At the r2SCAN+rVV10 level, La3SnSb (Cmmm) (remark: metallic, and in good metals electrons carry most of the heat) shows a bulk-to-shear modulus ratio of 1.80, a compressional wave velocity of 3.77 km s⁻¹, a transverse sound velocity of 2.13 km s⁻¹, an average sound speed v_avg of 2.37 km s⁻¹, a Debye temperature (ΘD) of 220 K and a κL,min of 0.43 W/(m K).